First-principles data

We ran rev-vdW-DF2 on the Ge1 N2 Sr6(110) surface (C2/m, monoclinic) (t_film = 9.5 Å) (remark: doubtful: it includes the strain energy of another functional's geometry) and found that its surface energy per unit area is 0.5 J m-2. When Cr3Si-type Nb₃Si is calculated with MGGAC, the average DOS within approximately ±0.4 eV of the Fermi level is 1.045 states/eV per atom. We ran SOGGA on Cu1 Ni7 Pt1 (Fmm2, orthorhombic) and found that its calculated E_gap is 0.0 eV. When a neutral Mo vacancy in Mg1 Mo1 O6 Sc2 (R3, rhombohedral) (40 atoms per supercell) is calculated with r2SCAN meta-GGA, the total spin magnetic moment of the cell is 2 μ_B and the highest spin moment of any atom is 0.372 μ_B. When a neutral Cd interstitial in CdHgZn2Se4 (P-42m) (32-atom cell, from the pure elements) is calculated with DFT-LDA (remark: doubtful: it includes the strain energy of another functional's geometry), the formation energy E_f is 1.3 eV. We ran GAM on the (010) surface of RbNbS3 (Cmc21) (12.1 Å film) and found that its electron affinity is 4.5 eV. When the (100) surface of NbCuAl (I4mm) (5.7 Å film) is calculated with HSE06 hybrid DFT (remark: doubtful: it includes the strain energy of another functional's geometry), the surface energy per unit area is 2.2 J m-2. When Fe7Ni2 (P-3m1) is calculated with EAM (force field), the elastic stiffness c44 is 59.82 GPa, the Poisson's ratio from the Hill-averaged bulk and shear moduli is 0.379, the longitudinal sound speed in the polycrystalline material is 5.667 km/s, the S-wave velocity of the polycrystalline material is 2.500 km/s and the elastic-constant Debye temperature TD is 375.8 K.